- uncovered (0001) face of ruthenium, surface Ru atom (bonded to 9 Ru, and to 2 O of the adsorbate; 0.1 Å above the adsorbate-free surface's top heavy atom; one of 2 alike) beside reacted O3 (split into 3 × O (on Ru)), areal coverage of 0.99 per square nanometer: r²SCAN ΔSCF on r²SCAN+rVV10 geometries (remark: other products may be lower) core-level Ru 3d5/2 binding energy (from the Fermi level, calibrated to one measured line) 280.26 eV, core-level Ru 3d5/2 binding-energy shift (relative to the substrate's own line) 0.27 eV, initial-state part of the Ru 3d5/2 shift (relative to the substrate's own line) 0.36 eV, final-state (screening) part of the Ru 3d5/2 shift (relative to the substrate's own line) -0.09 eV